Computed values

Within DFT-LDA, monoclinic Zn$_{2}$Cd$_{2}$SSe$_{2}$Te (Cm, monoclinic) (remark: doubtful: it includes the strain energy of another functional's geometry) is found to have an energy of mixing from Zn4SSe2Te and Cd4SSe2Te in the Cm structure of 13.68 meV/atom.